N(CH3)2 adlayer on Al-terminated Ni2Al3(10-11), 1.21 nm² cell by RPBE//rev-vdW-DF2 (remark: not checked against measurements) => integral formation energy per adsorbate at 0.8 nm⁻² coverage, vs. CH4(g), NH3(g) and H2(g) 1.29 eV, integral formation energy per adsorbate at 1.7 nm⁻² coverage, vs. CH4(g), NH3(g) and H2(g) 1.24 eV, integral formation energy per adsorbate at 2.5 nm⁻² coverage, vs. CH4(g), NH3(g) and H2(g) 1.48 eV, integral formation energy per adsorbate at 3.3 nm⁻² coverage, vs. CH4(g), NH3(g) and H2(g) 1.68 eV, integral formation energy per adsorbate at 4.1 nm⁻² coverage, vs. CH4(g), NH3(g) and H2(g) 1.87 eV, integral formation energy per adsorbate at 5.0 nm⁻² coverage, vs. CH4(g), NH3(g) and H2(g) 2.17 eV
adlayer of Cp on Al/Cu-terminated η2-CuAl(001) (axes b < c < a), 1.23 nm² cell by rev-vdW-DF2 (remark: not checked against measurements) => integral formation energy per adsorbate at 5.7 nm⁻², CH4(g)/H2(g) references 5.95 eV
adlayer of hfac on Al/Cu-terminated θ-CuAl2(101), 1.88 nm² cell, hfac: hexafluoroacetylacetonate by optB88-vdW//rev-vdW-DF2 (remark: not checked against measurements; at best metastable in rev-vdW-DF2) => ΔEf per adsorbate at θ = 3.2 nm⁻² (ref. H2O(g), CH4(g), HF(g), H2(g)) 7.75 eV
adlayer of MeCp on Al-terminated D023-ZrAl3(110), 2.45 nm² cell by RPBE//rev-vdW-DF2 (remark: not checked against measurements) => integral formation energy per adsorbate at 0.4 nm⁻², CH4(g)/H2(g) references 6.82 eV, integral formation energy per adsorbate at 0.8 nm⁻², CH4(g)/H2(g) references 6.93 eV, integral formation energy per adsorbate at 1.2 nm⁻², CH4(g)/H2(g) references 6.90 eV, integral formation energy per adsorbate at 1.6 nm⁻², CH4(g)/H2(g) references 6.95 eV, integral formation energy per adsorbate at 2.0 nm⁻², CH4(g)/H2(g) references 6.98 eV, integral formation energy per adsorbate at 2.4 nm⁻², CH4(g)/H2(g) references 7.13 eV